Formula  System  Functional  Remark  Result
amorphous In-Ga-Zn-O (In:Ga:Zn = 3:2:1)  O atom (bonded to 1 In, 1 Ga and 1 Zn at 1.84 to 2.13 Å), defect-free, melt-quenched sample 5  DFT-r2SCAN  such values missed their lab check; a learned potential made the glass  ¹⁷O quadrupole coupling constant (C_Q) -4.54 MHz; η$_Q$ 0.61
amorphous In-Ga-Zn-O (In:Ga:Zn = 1:1:2)  O atom (bonded to 2 In, 1 Ga and 1 Zn; 3.03 Å from the defect) at an O vacancy holding two H (charge +2; as one H on metal and a hydroxyl; the missing O was bonded to 1 In, 1 Ga and 2 Zn; nearest metals Zn at 2.0 Å, Zn at 2.0 Å, In at 2.2 Å, Ga at 2.4 Å and Zn at 3.4 Å)  DFT-r2SCAN  such values missed their lab check; a learned potential made the glass; the sign means little, as η is near 1  ¹⁷O quadrupole coupling constant (C_Q) 2.42 MHz; η$_Q$ 0.96
amorphous indium gallium oxide with an atomic In:Ga ratio of 1:5  O atom (bonded to 3 Ga at 1.84 to 1.90 Å), defect-free, melt-quenched sample 6  DFT-r2SCAN  such values missed their lab check; a learned potential made the glass  ¹⁷O quadrupole coupling constant (C_Q) 5.96 MHz; η$_Q$ 0.22
amorphous indium gallium oxide with an atomic In:Ga ratio of 1:2  O atom (bonded to 1 In and 2 Ga; 3.71 Å from the defect) at an O vacancy holding one H (charge +1; as H on metal; the missing O was bonded to 1 In and 3 Ga; nearest metals Ga at 1.9 Å, Ga at 1.9 Å, Ga at 2.2 Å, In at 2.3 Å and Ga at 3.4 Å)  LAK on r2SCAN geometries  such values missed their lab check; a learned potential made the glass  ¹⁷O quadrupole coupling constant (C_Q) 4.69 MHz
amorphous gallium zinc oxide with an atomic Ga:Zn ratio of 1:5  O atom (bonded to 4 Zn at 1.91 to 2.08 Å), defect-free, melt-quenched sample 3  HSE06 on r2SCAN geometries  such values missed their lab check; a learned potential made the glass  ¹⁷O quadrupole coupling constant (C_Q) -2.75 MHz
a-InGaZnO$_4$ cooled at a rate of 3 × 10¹² K/s  O atom (bonded to 1 In and 2 Ga; 3.00 Å from the defect) at an O vacancy holding one H (charge -1; as H on metal; the missing O was bonded to 1 In, 1 Ga and 1 Zn; nearest metals Ga at 1.6 Å, In at 1.9 Å, Zn at 1.9 Å, Ga at 3.2 Å and In at 3.5 Å)  HSE06 on r2SCAN geometries  such values missed their lab check; a learned potential made the glass; metals trap two of the electrons, and in HSE06 such forms are almost never as stable as charge +1; includes a lasting rearrangement of the glass  ¹⁷O quadrupole coupling constant (C_Q) 5.60 MHz
amorphous In-Ga-Zn-O (In:Ga:Zn = 1:1:4)  O atom (bonded to 2 In and 2 Zn; 3.23 Å from the defect) at an O vacancy (charge 0; the missing O was bonded to 2 In and 2 Zn; nearest metals In at 1.5 Å, Zn at 1.8 Å, Zn at 2.2 Å, Ga at 3.0 Å and In at 3.1 Å)  LAK on r2SCAN geometries  such values missed their lab check; a learned potential made the glass  ¹⁷O quadrupole coupling constant (C_Q) -1.97 MHz
amorphous In-Ga-Zn-O (In:Ga:Zn = 5:1:3)  O atom (bonded to 1 In, 1 Ga and 2 Zn; 2.71 Å from the defect) at an O vacancy holding two H (charge 0; as two H on metals; the missing O was bonded to 2 In, 1 Ga and 1 Zn; nearest metals Zn at 2.1 Å, Ga at 2.1 Å, In at 2.2 Å, In at 2.3 Å and In at 3.4 Å)  HSE06 on r2SCAN geometries  such values missed their lab check; a learned potential made the glass  ¹⁷O quadrupole coupling constant (C_Q) -2.64 MHz
amorphous In2O3  O atom (bonded to 4 In; 3.96 Å from the defect) at an O vacancy (charge 0; the missing O was bonded to 4 In; nearest metals In at 1.7 Å, In at 2.0 Å, In at 2.3 Å, In at 2.7 Å and In at 3.4 Å)  LAK on r2SCAN geometries  such values missed their lab check; a learned potential made the glass  ¹⁷O quadrupole coupling constant (C_Q) -2.49 MHz
amorphous indium gallium oxide with an atomic In:Ga ratio of 2:1  O atom (bonded to 2 In and 1 Ga; 3.21 Å from the defect) at an O vacancy (charge 0; the missing O was bonded to 4 In; nearest metals In at 1.8 Å, In at 2.1 Å, In at 2.3 Å, In at 2.7 Å and Ga at 3.7 Å)  DFT-r2SCAN  such values missed their lab check; a learned potential made the glass  ¹⁷O quadrupole coupling constant (C_Q) 4.94 MHz; η$_Q$ 0.70
amorphous In-Ga-Zn-O (In:Ga:Zn = 10:1:1)  O atom (bonded to 2 In and 1 Ga at 1.87 to 2.02 Å), defect-free, melt-quenched sample 5  DFT-r2SCAN  such values missed their lab check; a learned potential made the glass  ¹⁷O quadrupole coupling constant (C_Q) 5.14 MHz; η$_Q$ 0.39
amorphous In-Ga-Zn-O (In:Ga:Zn = 2:3:1)  O atom (bonded to 1 In, 1 Ga and 1 Zn; 3.61 Å from the defect) at interstitial H (charge -1; as H on metal; nearest metals Ga at 1.6 Å, In at 1.9 Å, Ga at 2.9 Å, In at 3.3 Å and Ga at 3.4 Å)  HSE06 on r2SCAN geometries  such values missed their lab check; a learned potential made the glass; usually not the lowest form at this charge; includes a lasting rearrangement of the glass  ¹⁷O quadrupole coupling constant (C_Q) 6.19 MHz
amorphous Ga-Zn oxide (Ga:Zn = 5:1)  O atom (bonded to 2 Ga and 1 Zn; 3.97 Å from the defect) at an O vacancy (charge +2; the missing O was bonded to 2 Ga and 2 Zn; nearest metals Ga at 2.2 Å, Ga at 2.4 Å, Zn at 2.5 Å, Zn at 2.8 Å and Ga at 3.4 Å)  DFT-r2SCAN  such values missed their lab check; a learned potential made the glass  ¹⁷O quadrupole coupling constant (C_Q) 5.16 MHz; η$_Q$ 0.72
amorphous In-Ga-Zn oxide (In:Ga:Zn = 5:1:6)  O atom (bonded to 2 In and 2 Zn; 3.96 Å from the defect) at interstitial H (charge -1; as H on metal; nearest metals In at 1.9 Å, In at 2.1 Å, Zn at 2.7 Å, Zn at 2.9 Å and In at 3.1 Å)  LAK on r2SCAN geometries  such values missed their lab check; a learned potential made the glass; usually not the lowest form at this charge  ¹⁷O quadrupole coupling constant (C_Q) 2.90 MHz
amorphous In-Ga-Zn oxide (In:Ga:Zn = 2:1:3)  O atom (bonded to 1 In and 2 Zn at 1.91 to 2.02 Å), defect-free, quenched sample 5  DFT-r2SCAN  such values missed their lab check; a learned potential made the glass  ¹⁷O quadrupole coupling constant (C_Q) 4.79 MHz; η$_Q$ 0.40
a-Ga$_2$O$_3$  O atom (bonded to 3 Ga; 2.74 Å from the defect) at interstitial H (charge -1; as a hydroxyl; nearest metals Ga at 2.4 Å, Ga at 2.5 Å, Ga at 2.8 Å, Ga at 3.0 Å and Ga at 3.0 Å)  HSE06 on r2SCAN geometries  such values missed their lab check; a learned potential made the glass; metals trap two of the electrons; includes a lasting rearrangement of the glass  ¹⁷O quadrupole coupling constant (C_Q) 7.17 MHz
amorphous indium gallium oxide with an atomic In:Ga ratio of 3:1  O atom (bonded to 2 In and 1 Ga at 1.83 to 2.15 Å), defect-free, melt-quenched sample 5  HSE06 on r2SCAN geometries  such values missed their lab check; a learned potential made the glass  ¹⁷O quadrupole coupling constant (C_Q) 5.65 MHz
amorphous In-Ga-Zn oxide (In:Ga:Zn = 1:2:1)  O atom (bonded to 1 In, 2 Ga and 1 Zn; 2.54 Å from the defect) at interstitial H (charge +1; as a hydroxyl; nearest metals Zn at 2.3 Å, In at 2.4 Å, Ga at 2.6 Å, In at 2.6 Å and Ga at 2.8 Å)  HSE06 on r2SCAN geometries  such values missed their lab check; a learned potential made the glass  ¹⁷O quadrupole coupling constant (C_Q) 2.39 MHz
amorphous indium zinc oxide with an atomic In:Zn ratio of 1:1  O atom (bonded to 1 In and 2 Zn; 3.56 Å from the defect) at an O vacancy (charge +2; the missing O was bonded to 1 In and 2 Zn; nearest metals Zn at 2.0 Å, In at 2.1 Å, Zn at 2.4 Å, Zn at 3.4 Å and Zn at 3.4 Å)  HSE06 on r2SCAN geometries  such values missed their lab check; a learned potential made the glass; includes a lasting rearrangement of the glass  ¹⁷O quadrupole coupling constant (C_Q) 5.03 MHz
amorphous indium zinc oxide with an atomic In:Zn ratio of 2:1  O atom (bonded to 2 In and 1 Zn at 1.92 to 2.06 Å), defect-free, melt-quenched sample 4  HSE06 on r2SCAN geometries  such values missed their lab check; a learned potential made the glass  ¹⁷O quadrupole coupling constant (C_Q) 4.85 MHz
amorphous In-Ga-Zn-O (In:Ga:Zn = 1:3:6)  O atom (bonded to 1 Ga and 2 Zn at 1.85 to 1.97 Å), defect-free, melt-quenched sample 8  DFT-r2SCAN  such values missed their lab check; a learned potential made the glass  ¹⁷O quadrupole coupling constant (C_Q) 5.34 MHz; η$_Q$ 0.46
amorphous In-Ga-Zn oxide (In:Ga:Zn = 2:1:1)  O atom (bonded to 2 In, 1 Ga and 1 Zn; 3.93 Å from the defect) at interstitial H (charge -1; as a hydroxyl; nearest metals Zn at 2.6 Å, Ga at 2.7 Å, In at 2.7 Å, In at 2.7 Å and Zn at 3.1 Å)  HSE06 on r2SCAN geometries  such values missed their lab check; a learned potential made the glass; it may ionize in a larger cell; metals trap two of the electrons, and in HSE06 such forms are almost never as stable as charge +1  ¹⁷O quadrupole coupling constant (C_Q) -2.67 MHz
amorphous indium zinc oxide with an atomic In:Zn ratio of 5:1  O atom (bonded to 3 In; 2.96 Å from the defect) at interstitial H (charge -1; as H on metal; nearest metals In at 1.8 Å, In at 2.1 Å, In at 2.8 Å, In at 3.1 Å and In at 3.2 Å)  LAK on r2SCAN geometries  such values missed their lab check; a learned potential made the glass; usually not the lowest form at this charge  ¹⁷O quadrupole coupling constant (C_Q) 4.74 MHz
amorphous In-Ga-Zn-O (In:Ga:Zn = 1:4:1)  O atom (bonded to 2 Ga and 1 Zn; to 1 In, 1 Ga and 2 Zn without the defect; 3.12 Å from the defect) at an O vacancy (charge +2; the missing O was bonded to 3 Ga; nearest metals Ga at 2.3 Å, Ga at 2.3 Å, Ga at 2.9 Å, Zn at 3.0 Å and Ga at 3.0 Å)  LAK on r2SCAN geometries  such values missed their lab check; a learned potential made the glass; includes a lasting rearrangement of the glass  ¹⁷O quadrupole coupling constant (C_Q) 5.62 MHz